compound; space group; case; method; result; measured
orthorhombic Pb2SeTe; Imma; -; PET-OMAD-S (machine-learned potential); volume 31.0 Å³/atom; -
orthorhombic Zr3AlN; Cmcm; biaxial ε∥ = +1.6%, (010) plane; HSEsol; density of states within about 0.2 eV of the Fermi level 0.400 states/eV per atom; -
rhombohedral S; R-3; -; evGW0@r²SCAN; calculated band gap 4.37 eV; S (native sulfur, Fddd): band gap = 2.6 eV (approximate)
Ag5Al4; P-1; +1.5% uniaxial strain along [001], other dimensions held; r²SCAN; "density of states within about 0.2 eV of the Fermi level 0.208 states/eV per atom; energy relative to the unstrained cell 1.945 meV/atom; uniaxial stress, positive in tension 2.608 GPa"; -